DFT results

Within r2SCAN+rVV10, amorphous silicon calcium magnesium oxide (Ca/(Si+Ca+Mg) = 0.26, Mg/(Si+Ca+Mg) = 0.06) (remark: a learned potential made the glass) is found to have a density of 2.56 g/cm³.